GGA-PBEsol run on PdNi4 in I4/mmm, (100) surface, 8.9 Å film finished: net moment = 0.62 μB per atom
HLE17 run on SrRuFeO6 in P312, (11-20) surface, 5.0 Å film finished: net moment = 0.44 μB per atom